First-principles data

HSE06 gives an Ag_i center in non-crystalline Si3N4 (mean over sites) (remark: this method failed its lab check in oxides; a learned potential made the glass) a charge-state transition level (+/0) referenced to the VBM of 2.75 eV, a charge-state transition level (+/0) under the CBM of 1.46 eV, a charge-state transition level (0/−) referenced to the VBM of 2.27 eV, a charge-state transition level (0/−) under the CBM of 1.94 eV, a charge-state transition level (+/−) referenced to the VBM of 2.51 eV and a charge-state transition level (+/−) under the CBM of 1.70 eV.